Simulation summary

## CoRh4CuGa2 (P4/mmm)
r²SCAN results
Vzz at the Cu nucleus: 0.41 ×10²¹ V/m²
Cu quadrupolar asymmetry parameter ηQ: 0.00
magnitude of the Cu quadrupole coupling constant: 2.16 MHz
highest zero-field quadrupole resonance frequency of the Cu nuclei: 1.08 MHz

## Rh4Sc2ZnZr (R-3m, No. 166)
r²SCAN results
Vzz at the Sc nucleus: 0.54 ×10²¹ V/m²
Sc quadrupolar asymmetry parameter ηQ: 0.00
magnitude of the Sc quadrupole coupling constant: 2.88 MHz
highest zero-field quadrupole resonance frequency of the Sc nuclei: 0.616 MHz
Vzz at the Zr nucleus: 0.96 ×10²¹ V/m²
Zr quadrupolar asymmetry parameter ηQ: 0.00